| formula | space group | case | functional | remark | surface energy [J/m²] |
|---|---|---|---|---|---|
| CoNiCuAl (110) | F-43m | 7.9 Å film | r2SCAN meta-GGA | doubtful: it includes the strain energy of another functional's geometry | 1.8 |